ZnAg2Ba in R-3m / r²SCAN / bulk resistivity at room temperature 22.8 micro-ohm cm
NiRh2YB in P4/mmm / r²SCAN (remark: doubtful) / bulk resistivity at room temperature 12.4 micro-ohm cm
IrLa2 in Pnnm / r²SCAN / bulk resistivity at room temperature 76.7 micro-ohm cm
MoPt2-type VPt2 in Immm / GGA-PBEsol / bulk resistivity at room temperature 13.4 micro-ohm cm
hcp Hf in P6_3/mmc, +0.5% (10-10) biaxial strain / GGA-PBEsol / bulk resistivity at room temperature 30.3 micro-ohm cm; vs observed: unstrained Hf (hcp, P63/mmc): resistivity = 35.1 μΩ cm (293 K)
NbTa3 in Fm-3m / r²SCAN / bulk resistivity at room temperature 15.8 micro-ohm cm
PtNiCu2 in I-4m2 / GGA-PBEsol / bulk resistivity at room temperature 10.1 micro-ohm cm
Cu3Ti in P4/mmm / GGA-PBEsol / bulk resistivity at room temperature 16.4 micro-ohm cm
NiTaSi in F-43m, external pressure of 10 GPa / GGA-PBEsol / bulk resistivity at room temperature 57.2 micro-ohm cm
TiNiCuAl in F-43m / GGA-PBEsol / bulk resistivity at room temperature 33.8 micro-ohm cm
AuRhNb6 in Pm-3 / r²SCAN / bulk resistivity at room temperature 133.3 micro-ohm cm
AlGaZnSc in Pmmm / GGA-PBEsol / bulk resistivity at room temperature 8.7 micro-ohm cm